DFT results

According to DFT (PBE), the neutral Cu interstitial in tetragonal NbSi₂C₃ (I4̄m2, No. 119) (30-atom cell) has a DOS within ~0.4 eV of EF of 0.342 states/eV per atom.